r²SCAN+rVV10 gives magnesium- and tungsten-codoped wurtzite GaN, with 12.5% and 4.17% of cation sites occupied, respectively (unstressed, disorder represented by a single Ga<sub>40</sub>Mg<sub>6</sub>W<sub>2</sub>N<sub>48</sub> quasirandom cell) a mean Born effective charge of N (perpendicular to c) of -2.61 e and a mean Born effective charge of N (along c) of -2.77 e.